Computed values

We ran r²SCAN on SnGa12Zn6 (R-3m) and found that its reflectance at 450 nm is 83 %, its reflectance at 550 nm is 84 %, its reflectance at 633 nm is 84 % and its reflectance at 650 nm is 84 %. When C12H25Cl3CuN4 (R3) is calculated with r2SCAN+rVV10, the hole mass parallel to the c-axis is 1.6 m_0. We ran r²SCAN on Cr8Nb3Si8 (Pnma) and found that its mean Bader basin volume V_Bader of Nb is 13.7 Å3, its mean Bader basin volume V_Bader of Cr is 10.9 Å3 and its mean Bader basin volume V_Bader of Si is 15.6 Å3. When MoDySr2O6 (P21/c) is calculated with r2SCAN+U, the average electron effective mass is 1.00 m_0. We ran r²SCAN on Y3Pd7Ge2 (I4/mmm) and found that its heat of formation is -0.84 eV per atom. We ran r²SCAN on Zr3Tc (Immm) and found that its mean Bader basin volume V_Bader of Zr is 18.4 Å3 and its mean Bader basin volume V_Bader of Tc is 27.0 Å3. We ran r2SCAN+rVV10 shifted to the HSE06 gap on RbGeCl2F (P21/m) and found that its direct absorption onset at α = 1 μm⁻¹ is 5.31 eV, its theoretical offset of the absorption onset above the band gap is 0.02 eV, its direct absorption onset at α = 10 μm⁻¹ is 5.46 eV, its α_dir(589 nm) is 0.00 per μm and its theoretical maximum power conversion efficiency of a 0.5 μm thick solar cell from direct absorption is 0.0 %. When Al11RuSr (C2/m) is calculated with r²SCAN, the plasma frequency is 4.99 eV, the Fermi velocity v_F (rms) is 6.54 ×10⁵ m/s, the figure of merit ρ_0λ is 14.2 ×10⁻¹⁶ Ω m², the smallest intraband plasma frequency is 3.87 eV, the ω_p,max is 5.87 eV and the product of resistivity and electron mean free path along the most favourable axis is 10.5 ×10⁻¹⁶ Ω m². We ran r²SCAN on Hf3Sr2O8 (C2/m) and found that its electron effective mass m_n* (density of states) is 1.7 m_0, its N_c at 300 K is 5.5e+19 cm⁻³, its energy difference between the first and second conduction bands is 0.15 eV, its hole effective mass is 3.1 m_0, its density-of-states mass m_d* for holes is 5.8 m_0 and its N_V (300 K) is 3.5e+20 cm⁻³. When Al2GaAgLa (Imm2) is calculated with r²SCAN, the elastic tensor component C44 is 63.8 GPa, the elastic tensor component C55 is 60.6 GPa and the elastic tensor component C66 is 48.2 GPa. We ran r2SCAN+U on TlFeO3 (Pnma) and found that its bulk modulus is 182 GPa. We ran r2SCAN+U on WCrF6 (R-3) and found that its distance to the convex hull is 0.0 meV/atom and its volumetric mass density is 5.62 g/cc.